Simulation summary

1. unsupported 6-cation-layer HfO2 (110) slab cleaved from the centrosymmetric orthorhombic Pbcn phase, indexing cell: 4.9 × 5.7 × 5.2 Å, adsorbates: none: r2SCAN+rVV10 (remark: the same calculation in HSE06 missed its lab check; the k-mesh can miss a band edge) E_vac − E_VBM(bulk) averaged over both surfaces 7.05 eV
2. InGaZnO4 (P2/m), Ga-site Al neighboring Ga-site Sn, Ga and Zn ordered in rows, charge +1, atom: Sn with 5 O at 1.98 to 2.12 Å, part of the defect: PBEsol ΔSCF on r2SCAN geometries (remark: such values missed their lab check, which had only other elements) Sn 3d BE shift referenced to the tin-on-gallium defect with charge +1 0.02 eV
3. reaction Mo((CH3)3CN)* → Mo* + (CH3)3CN* on Mo/Si-terminated tetragonal MoSi2(110): optB88-vdW//rev-vdW-DF2 (remark: the same calculation in rev-vdW-DF2 missed its lab check; the saddle is mainly another motion than the bond's breaking) forward activation barrier from the adsorbed reactant 0.31 eV
4. Hacac(ads) on Mo(111), Hacac: acetylacetone (enol): rev-vdW-DF2 (remark: this method missed its lab check) ΔE_ads (negative for stable adsorption) -2.50 eV, formation energy referenced to gas-phase CH4, H2O and H2 2.80 eV
5. bare C54-TiSi2(001), Hf atom (bonded to 3 N and 2 C, and to 2 Si of the surface) of intact adsorbed HfCp(NMe2)3, coverage 0.64 per nm²: r2SCAN ΔSCF on r2SCAN+rVV10 geometries (remark: not checked against measurements; the thin slab distorts; the surface is metastable, as it has a lower form; partly dissociated, with a bond stretched by over 18%; less sure for a transition metal in a compound) core-level Hf 4f7/2 binding-energy shift (relative to Hf bonded to 3 N and 5 C in gaseous HfCp(NMe2)3, after adding the adsorbate-free surface's work function) -1.09 eV, initial-state part of the Hf 4f7/2 shift (relative to Hf bonded to 3 N and 5 C in gaseous HfCp(NMe2)3, after adding the adsorbate-free surface's work function) 1.55 eV, final-state (screening) part of the Hf 4f7/2 shift (relative to Hf bonded to 3 N and 5 C in gaseous HfCp(NMe2)3, after adding the adsorbate-free surface's work function) -2.64 eV
6. wurtzite AlN doped with 33.3% In on the cation sites, (0001) film, equibiaxial strain 0%, one SQS realization, cell contents Al32In16N48: HSE06 on r2SCAN+rVV10 geometries (remark: this method missed its lab check) theoretical energy band gap (counting any defect levels) 3.23 eV
7. otherwise H-passivated (110) surface of Si, band of the antisymmetric Si-Cl stretch of Cl bonded to Si (one mode per cell) at the reacting site after the step SiHCl3(g) → SiHCl2* + Cl* (at two bonded surface atoms (bare Si and bare Si)), 1.3 nm² per periodic cell: GGA-PBEsol (remark: not checked against measurements; the product may have lower forms) infrared intensity per cell for polarization perpendicular to the surface 0.6 km/mol
8. CH3N(CH2)CH2O(ads) → CH3N(CH2)CH2(ads) + O(ads) on the Cu(111) surface: harmonic transition-state theory on optB88-vdW//rev-vdW-DF2 (remark: the same calculation in rev-vdW-DF2 missed its lab check on barriers; no saddle was found on the path) lg(k_fwd/s⁻¹) at 200 °C 8.0, lg(k_fwd/s⁻¹) at 300 °C 9.0, lg(k_fwd/s⁻¹) at 400 °C 9.8, log10 of the backward rate constant in site⁻¹ s⁻¹ at 300 °C and unit coverages 13.1
9. Ru(0001), with a full layer of H in fcc hollows, surface Ru atom (bonded to 2 H and 9 Ru; level with the adsorbate-free surface's top heavy atom; one of 2 alike) beside reacted Mo(NMe2)4 (turned into C8H25MoN4 (with H from the slab, on Ru)), coverage 0.99 per nm²: r2SCAN ΔSCF on r2SCAN+rVV10 geometries (remark: its lab check passed, but had no case like this; other products may be lower) Ru 3d5/2 XPS peak position on a Fermi-referenced binding-energy scale calibrated with one measured line 279.67 eV, Ru 3d5/2 BE shift from the substrate signal -0.32 eV, initial-state part of BE(Ru 3d5/2) − BE(substrate Ru 3d5/2) -0.26 eV, Ru 3d5/2 final-state shift vs. the substrate line -0.06 eV
10. CHCHCHCC* → CHCHCH* + C2* on Ni/Si-terminated NiSi(111): optB88-vdW//rev-vdW-DF2 (remark: not checked against measurements) ΔrE for separately adsorbed species -0.03 eV
11. methylated amorphous SiO2 (a model of SiOCH), with 2.8 Si-CH3 and 1.4 OH per nm², carrying the product of O-H* + Ru(cymene)(chd) → O-Ru(cymene)(chd·H)*, reaction Ru(cymene)(chd·H)* + H2 → RuH(cymene)* + chd·H2, 1.45 nm² cell: r2SCAN+rVV10 (remark: one patch of a glass that a learned potential made; the slab may have a lower form) newly formed Ru-H bond length in the product 1.62 angstrom
12. Mo5As4 (I4/m), r2SCAN structure: r²SCAN specific Sharvin conductance, (001) plane 0.607 ×10¹⁵ S/m², specific Sharvin conductance, (100) plane 0.256 ×10¹⁵ S/m², specific Sharvin conductance, (110) plane 0.255 ×10¹⁵ S/m², specific Sharvin conductance, (101) plane 0.585 ×10¹⁵ S/m², specific Sharvin conductance, (111) plane 0.564 ×10¹⁵ S/m²
13. bare W(110), Mo(C6H6)2 adsorbed on a full inhibitor layer of (dimethylamino)trimethylsilane (bound by SiMe3(NMe2) → SiC5H14N* + ½ H2; 2.0 per nm²), less one molecule per cell,, 1.48 nm² cell, gas at 10 Pa: transition-state theory on r2SCAN+rVV10 (remark: not checked against measurements; a structure isn't fully relaxed; with estimated vibrations) lg θeq for molecular adsorption at 250 °C, with no reactions considered 0.0
14. trimethyl(pyrrolidino)silane adsorbed on bare Co(0001), coverage 0.68 per nm², intact: r2SCAN+rVV10 (remark: at best metastable, as a reacted form is lower in r2SCAN+rVV10) shortest interfacial N-Co bond, adsorbate N to substrate Co 2.28 angstrom, maximum change in Si–N bond length upon adsorption 0.082 angstrom, maximum change in C–N bond length upon adsorption 0.047 angstrom, maximum change in C–H bond length upon adsorption 0.012 angstrom
15. an O vacancy in amorphous In-Ga oxide (In:Ga = 1:1), 180-atom sample no. 2: HSE06 (relaxed in HSE06) (remark: a learned potential made the glass; not checked against measurements; the RPA puts such levels lower in energy; corrected for the glass's own relaxation) (+2/0) charge transition level below the conduction band minimum, between the most stable site of each charge state -0.15 eV
16. Si3H8* → SiH3SiHSiH3* + H* on Co/Si-terminated CoSi(100): rev-vdW-DF2 (remark: not checked against measurements; an adsorbate has partly split) ΔrE for separately adsorbed species -0.41 eV
17. non-crystalline HfSiO4, reaction Hf-O + NH3 → Hf-NH2 + H-O of one molecule with one Hf-O bond, breaking one 1.93 Å bond, chosen for its low saddle-point energy, between an attacked Hf with 6 O ligands and a leaving O linking 2 Hf at an angle of 144°: transition-state theory on r2SCAN+rVV10 (remark: not checked against measurements; a learned potential made the glass; other bonds change too; the search is unsure in glasses with a metal; includes the molecule's move from another atom, where it may react more easily; the attacked bond doesn't fully break; no tunnelling or back reaction) lg k at 400 °C (rate constant k in s⁻¹, reactant molecule already beside the bond) 10.6, lg k at 900 °C (rate constant k in s⁻¹, reactant molecule already beside the bond) 11.6
18. bcc Tl, r2SCAN-relaxed structure: GGA-PBEsol (remark: the lattice has imaginary phonons at 295 K in one or more functionals) specific Sharvin conductance, (001) plane 0.748 ×10¹⁵ S/m², specific Sharvin conductance, (110) plane 0.795 ×10¹⁵ S/m², specific Sharvin conductance, (111) plane 0.755 ×10¹⁵ S/m²
19. orthorhombic antipolar ZrO2 (space group No. 61, Pbca) containing titanium on 6.25% of its cation sites, in-plane cell vectors of the polar phase's (111) plane scaled by +3% biaxial strain, own orientation of lowest energy, one special quasi-random Zr30Ti2O64 cell: r²SCAN (remark: not checked against measurements) shortest pseudocubic lattice parameter 5.100 angstrom, intermediate edge length of the pseudocubic cell 5.144 angstrom, length of the longest pseudocubic cell edge 5.329 angstrom
20. baddeleyite (ZrO2), O-site F neighboring an O monovacancy, charge state -1, at two O sites coordinated by 4 Zr at 2.15–2.27 Å and 3 Zr at 2.05–2.16 Å, respectively: r²SCAN (remark: such values missed their lab check, which had only other elements) Zr 3d binding energy shift relative to defect-free bulk in the initial-state approximation (single atom 1.3 Å from the defect centre) -1.33 eV, Zr 3d binding energy shift relative to defect-free bulk in the initial-state approximation (single atom 2.4 Å from the defect centre) -0.89 eV, Zr 3d binding energy shift relative to defect-free bulk in the initial-state approximation (single atom 2.6 Å from the defect centre) -1.00 eV, Zr 3d binding energy shift relative to defect-free bulk in the initial-state approximation (single atom 3.0 Å from the defect centre) 0.07 eV, Zr 3d binding energy shift relative to defect-free bulk in the initial-state approximation (single atom 3.5 Å from the defect centre) 0.04 eV, Zr 3d binding energy shift relative to defect-free bulk in the initial-state approximation (single atom 3.7 Å from the defect centre) -0.65 eV
21. sinoite (Si2N2O), N-on-O antisite neighboring a H interstitial, charge +1, spin 1/2, about Cs symmetry, nucleus: N with 1 H at 1.03 Å and 2 Si at 1.78 Å, part of the defect and with the most spin: HSE local p-channel spin population (PAW-sphere projection) 0.433 electrons
22. BaPd2Sb2 (I4/mmm), r2SCAN-relaxed structure: r2SCAN with spin–orbit coupling + Boltzmann transport with a constant relaxation time (remark: the same calculation in r2SCAN missed its lab check on Hall coefficients for a constant mean free path; without dispersion, so weakly bound layers or chains may lie too far apart) 295 K ordinary Hall coeff. (low field, B along a, − for electrons, + for holes) 2.53 ×10⁻¹⁰ m³/C, low-field ordinary Hall coefficient RH at 295 K for B ∥ c -0.946 ×10⁻¹⁰ m³/C, orientation-averaged normal Hall coefficient at 295 K (low field, negative for n-type conduction) 1.37 ×10⁻¹⁰ m³/C
23. B4 ZnO, Zn-site Ce: HSE nearest-neighbor Ce-O distance (charge state +2) 2.09 angstrom, distance of the Ce atom from the lattice site, charge +2 0.14 angstrom, nearest-neighbor Ce-O distance (charge state +1) 2.20 angstrom, distance of the Ce atom from the lattice site, charge +1 0.06 angstrom
24. ScOsGe (P-62m), r2SCAN structure: LAK + Boltzmann transport with a constant mean free path (remark: the same calculation in r2SCAN missed its lab check; a component's sign depends on the scattering that is assumed; may not be converged; so anisotropic that a polycrystal's value can lie far from the mean; numerically unsure, as it hardly conducts in one direction) 295 K ordinary Hall coeff. (low field, B along a, − for electrons, + for holes) -0.956 ×10⁻¹⁰ m³/C, low-field ordinary Hall coefficient RH at 295 K for B ∥ c 35.9 ×10⁻¹⁰ m³/C, orientation-averaged normal Hall coefficient at 295 K (low field, negative for n-type conduction) 11.3 ×10⁻¹⁰ m³/C